r²SCAN predicts that Ra3GaO5 [I4/mcm] has a volume of 18.6 Å³/atom.
r²SCAN predicts that K2LiFeH6 [P-3m1] has a quadrupole coupling size (Li) of 0.308 MHz, a highest NQR line (Li) of 0.154 MHz, a field gradient Vzz (Fe) of -12.5 ×10²¹ V/m², a field gradient's asymmetry (Fe) of 0.26, a field gradient Vzz (H) of 0.82 ×10²¹ V/m² and a field gradient's asymmetry (H) of 0.26.
r²SCAN+U+rVV10 gives CoAuF6 [P-1] a formation energy of -1.61 eV/atom.
r²SCAN+rVV10 gives K2PtAs2Se6 [P-3] an electrons per atom (filled shells, K 3p) of 6.0, a band centre from the valence band top (filled shells, K 3p) of -13.97 eV, an electrons per atom (filled shells, Pt 5d) of 8.4, a band centre from the valence band top (filled shells, Pt 5d) of -4.14 eV, an electrons per atom (filled shells, As 4s) of 1.8 and a band centre from the valence band top (filled shells, As 4s) of -10.68 eV.
r²SCAN predicts that Sr2MnCu3Ge4 [P-4m2] has a magnetic moment of 0.00 μB/atom.
r²SCAN predicts that Ce3NiPt2InSn2 [Amm2] has a plasma frequency of 1.57 eV, a rms Fermi velocity of 1.64 ×10⁵ m/s, a resistivity times mean free path of 41.8 ×10⁻¹⁶ Ω m², a lowest plasma frequency of 0.99 eV, a highest plasma frequency of 2.23 eV and a resistivity times mean free path along best axis of 23.3 ×10⁻¹⁶ Ω m².
r²SCAN+U gives BiNiIn2O6 [R3] a plasma frequency of 1.14 eV, a rms Fermi velocity of 2.00 ×10⁵ m/s, a resistivity times mean free path of 110 ×10⁻¹⁶ Ω m², a lowest plasma frequency of 1.07 eV, a highest plasma frequency of 1.27 eV and a resistivity times mean free path along best axis of 79.9 ×10⁻¹⁶ Ω m².
r²SCAN shifted to the HSE06 gap gives Tl2Rh2SnO6 [C2/m] a computed onset above band gap of 0.24 eV, an onset of direct absorption at 10 per μm of 2.66 eV, a direct absorption at 589 nm of 0.36 per μm and an efficiency of an ideal solar cell 0.5 μm thick by direct absorption of 16.6 %.
HSE gives MnGaF5·2H2O [Imma] a sizes of the largest moments within atomic spheres (Mn) of 4.30 μB.
r²SCAN gives LaNiC2 [Cc] an interband ε2 (3 eV) of 11 and an interband ε2 (5 eV) of 5.3.
r²SCAN gives MgPd3B [C2] a mean Bader charge (Mg) of 1.61 e, a mean Bader charge (Pd) of -0.56 e and a mean Bader charge (B) of 0.08 e.
r²SCAN predicts that Li4PtCrO6 [C2] has a magnetic moment of 0.17 μB/atom.
r²SCAN+rVV10 predicts that C12H10CoN6O6 [P21/c] has an elastic constant (C46) of -1.7 GPa.
r²SCAN+SOC gives Cu2In2SiS6 [Cc] a r2SCAN gap with the coupling of 0.77 eV.
r²SCAN+U+rVV10 predicts that MnMo2O8 [P-1] has a largest spin moment within a sphere of 2.58 μB.
r²SCAN gives RuAsTe [P21/c] an electrons per atom (filled shells, Ru 4d) of 7.4, a band centre from the valence band top (filled shells, Ru 4d) of -2.53 eV, an electrons per atom (filled shells, As 4s) of 1.7, a band centre from the valence band top (filled shells, As 4s) of -11.06 eV, an electrons per atom (filled shells, As 4p) of 3.4 and a band centre from the valence band top (filled shells, As 4p) of -3.43 eV.